{"formula": "a-In–Ga–Zn–O with cation ratio In:Ga:Zn = 1:1:2", "case": "Ga atom (bonded to 5 O; to 4 O without the defect; 2.57 Å from the defect) at interstitial H (charge -1; as a hydroxyl; nearest metals Zn at 2.4 Å, Ga at 2.6 Å, Ga at 2.7 Å, Zn at 3.0 Å and Ga at 3.0 Å)", "xc": "r²SCAN", "remark": "such values missed their lab check; a learned potential made the glass; metals trap two of the electrons, and in HSE06 such forms are almost never as stable as charge +1", "NQCC C_Q for Ga-71 [MHz]": 11.3, "EFG asymmetry parameter η": 0.34}
{"formula": "CH3CH(CH)NC(CH3)NCH(CH2)CH3* + O* -> CH3CH(CH)NC(CH3)NCH(CH)CH3* + OH* on Co (0001)", "xc": "rev-vdW-DF2", "remark": "this method missed its lab check; the barrier may be far too high, as the path may not begin at the reactant's lowest pose", "transition-state energy relative to the separately adsorbed reactants [eV]": 1.30}